Q: What does a thermal average over PBEsol's bands (fitted to HSE06's, with spin-orbit coupling) give for trigonal RbRhTe2 [P-3m1]?
A: The m*_cond (electrons, HSE06 bands) is 0.305 m0.

Q: What does a thermal average over PBEsol's bands (fitted to HSE06's) give for hexagonal InGaO3 [P63/mmc]?
A: The m*_cond (electrons, HSE06 bands) is 0.246 m0.

Task: estimate the a thermal average over PBEsol's bands (fitted to HSE06's) result for 3C-SiC [F-43m] (carriers: electrons).
Answer: m*_cond (electrons, HSE06 bands) 0.291 m0